A Ga atom (neighbours O at 1.81, 1.89, 1.95 and 2.17 Å; H at 1.58 Å; nearest metal Zn at 2.88 Å; 1.58 Å from the defect) at interstitial H (charge -1; as H on metal; nearest metals Ga at 1.6 Å, Ga at 2.2 Å, In at 2.2 Å, Ga at 2.8 Å and Zn at 3.0 Å) in amorphous InGaZnO4 (cooled at 270 K/ps) was studied in LAK on r2SCAN geometries (remark: such values missed their lab check; a learned potential made the glass; usually not the lowest form at this charge), where its quadrupole coupling C_Q of ⁷¹Ga equals 15.7 MHz and its field-gradient asymmetry η equals 0.76.